Computed values

According to DFT (LDA), HfSnO2 (P321, No. 150) has a calculated band gap of 0.00 eV.
According to DFT (PBE), NbV3O8 (Pmmm) (+4.5% shear strain between [100] and [010]) has a net spin moment of 0.31 μ_B/atom.
At the PET-MAD-S 1.6 (machine-learned potential) level, Ge15Si (Pm, No. 6) shows a cell volume per atom of 22.8 A^3/atom.
According to HSE06@PBE, Zn3SeTe2 (P3m1, No. 156) ((0001) plane strained biaxially by +2%) has a calculated lowest direct bandgap of 1.470 eV.